{"formula": "RhNb", "sg": "Pmma, No. 51", "case": "In_{Nb} defect (site 1 of 2), 1 in 12", "xc": "DFT (r2SCAN)", "substitution energy [eV]": 0.33}
{"formula": "ytterbium dirhodium disilicide (YbRh2Si2)", "sg": "I4/mmm, No. 139", "case": "Cu_{Rh} defect, 1 in 10", "xc": "MACE-MPA-0 (machine-learned potential)", "substitution energy [eV]": 1.77}
{"formula": "NbAsTe", "sg": "C2/m, No. 12", "case": "W_{Nb} defect, 1 in 10", "xc": "r2SCAN+SOC", "remark": "doubtful: it includes the strain energy of another functional's geometry", "substitution energy [eV]": 2.20}
{"formula": "fluorite-type platinum dialuminide", "case": "Cr_{Al} defect, 1 in 16", "xc": "hybrid DFT (HSE06)", "substitution energy [eV]": 1.49}
{"formula": "chalcopyrite silver aluminium diselenide", "case": "Ge_{Se} defect, 1 in 16", "xc": "DFT (r2SCAN)", "substitution energy [eV]": 3.10}
{"formula": "Sn2La6NO", "sg": "Fm-3m, No. 225", "case": "Ga_{Sn} defect, 1 in 8", "xc": "DFT (r2SCAN)", "remark": "doubtful", "substitution energy [eV]": 0.90}
{"formula": "In2Ga2AlN5", "sg": "Cm", "case": "As substituting for N (next to 2 Ga and 2 In), 1 in 25", "xc": "DFT (r2SCAN)", "substitution energy [eV]": 2.54}
{"formula": "scandium thiophosphate (ScPS4)", "case": "Sn_{Sc} defect in a sheet, 1 in 6", "xc": "r2SCAN+rVV10", "remark": "doubtful: it includes the strain energy of another functional's geometry", "substitution energy [eV]": 4.96}
{"formula": "Zn3MgSi2O8", "sg": "Imm2, No. 44", "case": "Li_{Mg} defect, 1 in 4", "xc": "GAM", "remark": "doubtful: it includes the strain energy of another functional's geometry", "substitution energy [eV]": 2.23}
{"formula": "W3Ti", "sg": "R-3m, No. 166", "case": "Re_{W} defect, 1 in 24", "xc": "r2SCAN+SOC", "substitution energy [eV]": -0.63}
{"formula": "In3Pd2", "sg": "P-3m1, No. 164", "case": "Y_{In} defect (11-fold site), 1 in 18", "xc": "hybrid DFT (HSE06)", "substitution energy [eV]": -0.56}
{"formula": "2H-niobium(IV) selenide", "case": "Mg_{Nb} defect, 1 in 8", "xc": "rVV10", "substitution energy [eV]": 1.53}
{"formula": "V2CS2", "sg": "R-3m, No. 166", "case": "Se_{S} defect, 1 in 14", "xc": "optB88-vdW", "remark": "doubtful: it includes the strain energy of another functional's geometry", "substitution energy [eV]": 0.67}
{"formula": "AlIn6P3As4", "sg": "Cm, No. 8", "case": "Si_{As} defect (site 4 of 4), 1 in 12", "xc": "DFT (r2SCAN)", "substitution energy [eV]": 1.25}
{"formula": "Ga2Al3BAs6", "sg": "Pm", "case": "Si substituting for Ga (site 2 of 2), 1 in 4", "xc": "PET-OMat-S (machine-learned potential)", "substitution energy [eV]": 0.99}
{"formula": "Al2Pd", "sg": "Fm-3m, No. 225", "case": "Sc_{Al} defect, 1 in 16", "xc": "DFT-PBEsol", "substitution energy [eV]": 0.12}